Calculated properties

Crystal	Symmetry	Case	Method	Result
MnFeAl2	P4/mmm	+2% biaxial strain in the (100) plane	HSE	mean density of states in a window of roughly ±0.2 eV centred on EF 0.319 states/eV per atom; spin polarisation in the vicinity of the Fermi level -36.28 %; largest local spin magnetic moment μ_spin 3.649 Bohr magnetons; elastic strain energy -21.39 meV per atom; half-trace of the in-plane stress tensor (compression negative) -1.940 GPa
TaNi2Cu	No. 119	on the lattice of ZrNi2Cu	DFT-LDA	mean density of states in a window of roughly ±0.2 eV centred on EF 0.956 states/eV per atom; average band velocity magnitude at EF 2.032 10⁵ m/s; largest local spin magnetic moment μ_spin 0.000 Bohr magnetons
hcp Ru	-	-1.5% uniaxial strain along [0001]	N12	mean density of states in a window of roughly ±0.2 eV centred on EF 0.820 states/eV per atom; average band velocity magnitude at EF 6.372 10⁵ m/s; σ_uniaxial (tensile > 0) -8.163 GPa
CSi3	No. 187	+0.75% biaxial strain in the (0001) plane	GGA-PBEsol	mean density of states in a window of roughly ±0.2 eV centred on EF 0.209 states/eV per atom; elastic strain energy 0.644 meV per atom; half-trace of the in-plane stress tensor (compression negative) 0.841 GPa
ZrInGa2	I-4m2	-	SCAN	mean density of states in a window of roughly ±0.2 eV centred on EF 0.258 states/eV per atom; average band velocity magnitude at EF 8.207 10⁵ m/s
Hf2InC MAX phase	P63/mmc	-	HISS	mean density of states in a window of roughly ±0.2 eV centred on EF 0.189 states/eV per atom
LaSc2AlN4	No. 160	on the lattice of YSc2AlN4	GGA-PBEsol	mean density of states in a window of roughly ±0.2 eV centred on EF 0.078 states/eV per atom
Zr2AgIn	Pmmm	-	HSE	mean density of states in a window of roughly ±0.2 eV centred on EF 0.546 states/eV per atom; average band velocity magnitude at EF 5.504 10⁵ m/s; Voigt–Reuss–Hill shear modulus 42.93 GPa; VRH Young's modulus 113.1 GPa; Poisson's ratio (Voigt–Reuss–Hill average) 0.317; longitudinal wave velocity of the polycrystalline aggregate 4.463 km/s